Q: What does ωB97M-V/SMD//B3LYP-D4 give for the first transition state in the aqueous cleavage of the Si-F bond of Si(OH)3-F by water (no further explicit waters, etchant at 1 mol/L, associative path; at this point: Si-O forms)?
A: The bond order (Wiberg) of the Si–F linkage to the departing fragment is 0.59, the charge of the central Si in Knizia's intrinsic atomic orbital scheme is 1.99 e, the IAO charge on the leaving F is -0.60 e and the Wiberg bond order (WBO) of the forming silicon–oxygen bond is 0.11.